Computed values

Crystal & Case & Functional & Remark & Indium-115 quadrupolar coupling C_Q [MHz] \\
\hline
low-density non-crystalline InGaZnO$_4$ (mass density 5.24 g/cm³) & In atom (bonded to 5 O; 3.00 Å from the defect) at interstitial H (charge -1; as H on metal; nearest metals Ga at 1.5 Å, Zn at 2.7 Å, Ga at 2.8 Å, Ga at 3.0 Å and In at 3.0 Å) & LAK on r2SCAN geometries & such values missed their lab check, which had only other elements; a learned potential made the glass; usually not the lowest form at this charge & 366 \\